First-principles data

Calculations on C6H4F4Cl2N2 in P-1 with rVV10 yield a bulk elastic modulus of 12 GPa. With LDA, we obtain for cubic spinel Ga2ZnO4 (uniaxial strain ∥ [001]: +0.8%) (remark: doubtful) a directionally averaged hole effective mass (harmonic mean) of 1.624 m_e. Calculations on Cd7O3Te4 in R3m with r2SCAN yield a density of 6.125 g/cm3, a ⟨d_NN⟩ of 2.458 Å, a lattice parameter along the a axis of 4.153 Å, a c lattice constant of 73.27 Å and a mean distance between the oxygen site and the 4 closest atoms of 2.365 Å. With PBEsol, we obtain for MnFe4Pt3 in Pmm2 (remark: not the ground state; doubtful) an enthalpy of formation of -0.10 eV atom⁻¹. With TASK, we obtain for hexagonal LiO in P63/mmc (+0.75% uniaxial strain along [1-100]) a lowest photon energy hν with α ≥ 10 μm⁻¹ of 5.796 eV, a R(589 nm) of 5.320 %, a n(589 nm) of 1.600, an extinction coefficient k at 589 nm of 0.000, a n(193 nm) of 1.809 and an extinction coefficient k at 193 nm of 0.629. With AM05, we obtain for TaRb3S4 in I-43m (fixed Rb3TaSe4 cell) a calculated E_g^dir of 2.602 eV. With PBEsol, we obtain for ordered Fe2In0.5Ga0.5N in P-6m2 a calculated bandgap of 0.00 eV. Calculations on Re2TaS4Se2 in P3m1 with r2SCAN+D3(BJ) yield an enthalpy of formation of -0.55 eV atom⁻¹.